Formula, Space group, Case, Functional, Vacuum work function [eV]
Ba2In, Pnma, "(010) surface, 11.7 Å film", LDA, 2.63